Ag<sub>6</sub>AuZn<sub>5</sub> (Immm) by r2SCAN -> minimum Ag–Zn interatomic distance 2.67 Å, minimum Ag–Au interatomic distance 2.86 Å